We ran DFT (r2SCAN) on Hf₃Pd₃Cu₂AuIn₃ (#44) and found that its average distance between Au and its 8 nearest neighbours is 2.866 Å.